Computed values

rev-vdW-DF2//r2SCAN+rVV10 gives the reaction O-Hf(NEtMe)3* + MeNH2 → O-Hf(NHMe)(NEtMe)2* + HNEtMe (co-reactant's ligand exchange; following O-H* + Hf(NEtMe)4 → O-Hf(NEtMe)3* + HNEtMe; the grafted Hf is bonded to one O and one OH of the surface) on low-cristobalite SiO2(101) with 4.9 single silanol groups per square nanometre (1.63 nm² surface cell) (remark: not checked against measurements; includes a rearrangement after desorption; other bonds change too) an E_des of the gaseous product of -0.45 eV. HSE06-D3(BJ)//r2SCAN+rVV10 gives the reaction H2(g) + Cl* → H* + HCl(g) (exchange with a surface group; the two bonds swap partners) at a surface Si atom that is rebonded to a step on stepped Cl-covered Si(001)-(2×1) with SB steps of the rebonded type (4.73 nm² surface cell) (remark: not checked against measurements; includes a rearrangement after desorption) an E_des of the gaseous product of -0.04 eV.